1. ZnCs2Po2 (Ibam, #72): r2SCAN+rVV10 m_e* 0.20 m_0